| Compound | Space group | Case | Theory | Result |
|---|---|---|---|---|
| La₂AsTe | R3̄m | +1% equibiaxial strain in (112̄0), other strain components zero | DFT (LDA) | average DOS within approximately ±0.2 eV of the Fermi level 0.393 states/eV per atom; ⟨vF⟩ 6.183 10⁵ m/s; E(ε) − E(0) 3.098 meV/atom; direction-averaged in-plane stress σip (positive for tension) 1.595 GPa |
| ordered AgI₀.₇₅Cl₀.₂₅ | Pm3̄m | - | DFT-PBEsol | atomic volume 25.4 Å³ per atom |